DFT results

MgTiCuZn (F-43m), (110) biaxial strain, ε = +1% | DFT-PBEsol (remark: without LO-TO splitting) | top zone-centre optical mode 292 cm^-1